Calculated properties

Compound, Space group, Theory, Conduction-band effective mass [m_0], lab value
Sr3WO6, P2_1/c, r2SCAN, 1.10, -
γ-GaSe, R3m, r2SCAN+rVV10, 0.26, GaSe (phase not stated): electron mass 0.5 m_e (in the basal plane)